First-principles data

When pyrite-type cobalt ditelluride is calculated with r2SCAN + SOC, the orbital moment μ_L of Co for spins parallel to the a axis is 0.066 μB and the orbital moment μ_L of Te for spins parallel to the a axis is 0.009 μB. We ran r2SCAN on Er3Cu4Sn4 (space group Immm) and found that its DOS at the Fermi level (SOC included) is 0.19 per eV per atom.